crystal, space group, system, theory, remark, result
Al2O, P-3m1, (01-11) surface, r²SCAN+rVV10, -, surface energy σ 1.25 J/m2
Y2OsIr3, R-3m, -, r²SCAN, -, G-modulus 74 GPa; elastic modulus (E) 200 GPa
YV17B36, P6/mmm, non-spin-polarized, r²SCAN, -, formation enthalpy -0.74 eV per atom
CoZr2SnTe2, P-4m2, -, r²SCAN, -, volume 22.5 Å^3/atom
In8Ga24BiP31, Cm, -, r²SCANh, -, calculated smallest valence-to-conduction band separation at the same k-point 1.89 eV; calculated band-gap energy (incl. SOC) 1.78 eV; density 4.49 g/cc; energy above the lowest-energy combination of other phases 39 meV atom⁻¹
K2In2Se3, C2/c, non-spin-polarized, r²SCAN, -, volume 34.8 Å^3/atom
KNaBiS2, P-1, -, DD-r²SCANH with spin-orbit coupling, -, calculated bandgap 2.28 eV
NaTcO3 (12-1), P21/m, -, r²SCAN, -, surface energy σ 0.71 J/m2
KNaHfGeO5, P21, -, DD-RSH-CAM with spin-orbit coupling, -, calculated bandgap 7.10 eV
Y2Se3, Pnma, -, HSE, -, calculated bandgap 1.05 eV
BaHSi2B2O8F, Cm, -, HSE, -, calculated smallest valence-to-conduction band separation at the same k-point 7.41 eV
Sc8Al, Cmcm, -, r²SCAN, the magnetic order is undecided, magnetic moment per atom 0.10 Bohr magnetons per atom
AlRhBr2Cl4, P-1, -, HSE, -, calculated smallest valence-to-conduction band separation at the same k-point 2.72 eV; calculated band-gap energy (incl. SOC) 2.47 eV
Hf2GeO6, I41/a, -, r²SCAN, -, magnetic moment per atom 0.00 Bohr magnetons per atom
Al5C3N, P63/mmc, -, r²SCAN+rVV10, -, incompressibility 182 GPa
BaCu2TiS4 (010), P21/c, -, r²SCAN+rVV10, -, CBM depth below vacuum (semi-local functional) 2.79 eV; E_vac − E_VBM (semilocal DFT) 4.43 eV